Computed values

## Ca3CuIrO6 in C2/c
r²SCAN results
E_form: -2.15 eV per atom

## TiPo in P63/mmc, (10-10) surface, ending in Po over 2 Ti
r²SCAN results
outward relaxation of surface Po atoms relative to the slab center: 0.16 Å

## NaIO2F2 in Cmcm, (110) surface, ending in F over I, 2 O and F
r²SCAN results
outward relaxation of surface F atoms relative to the slab center: -0.28 Å

## (110) orthorhombic MoBi₂O₆ surface in Pca2₁, outermost layer O, subsurface BiO₂, from the bulk band edges
r²SCAN results
ionization energy: 6.47 eV

## α-Al₂O₃, complex of O-site N and Al-site Y
HSE06 results
binding energy of the complex ((N_O–Y_Al)⁺ from N_O⁺ + Y_Al⁰, > 0 is attractive): 0.64 eV
binding energy of the complex ((N_O–Y_Al)⁰ from N_O⁰ + Y_Al⁰, > 0 is attractive): 0.11 eV
binding energy of the complex ((N_O–Y_Al)⁻ from N_O⁻ + Y_Al⁰, > 0 is attractive): -0.23 eV

## novgorodovaite (Ca₂(C₂O₄)Cl₂·2H₂O), Ca monovacancy, atomic chemical potentials pinned by the products of host decomposition
r2SCAN with HSE06 band edges results
remark: further charges may be stable
E_form (E_F at midgap): 2.71 eV

## (0001) hexagonal SnPdEr surface in P6̄2m, outermost layer Pd₂Sn₃, subsurface Er₃Pd
r²SCAN results
E_vac − E_F: 4.67 eV

## wurtzite AlN in P63mc, B on Al's site next to C on N's site
HSE06 results
remark: B_Al–C_N(+5) has rearranged away from the named sites; B_Al–C_N(+5) may not be converged
metastable transition level ε(5+/4+) measured from the VBM: 0.62 eV
metastable transition level ε(5+/4+) measured down from the CBM: 4.98 eV